Within r²SCAN, hexagonal perovskite Ba₅Ta₄O₁₅ (remark: without LO-TO splitting) is found to have a maximum zone-center phonon frequency (no LO-TO splitting) of 863 cm⁻¹.
CaScNi₂Ga₂ (P-3m1) was studied in HSE06 (remark: without LO-TO splitting), where its maximum zone-center phonon frequency (no LO-TO splitting) equals 248 cm⁻¹.